According to rev-vdW-DF2, Re on Mo's site beside an adatom of H in free-standing monolayer 2H-MoSe2 (remark: the same atoms are lower as another defect; not checked against measurements) has a binding energy (neutral defects, positive if bound) of 0.83 eV.
At the rev-vdW-DF2 level, complex of O_Se and an adjacent in-plane V_Se in a free-standing 2H-phase WSe2 monolayer (remark: not checked against measurements) shows a binding energy (neutral defects, positive if bound) of 0.02 eV.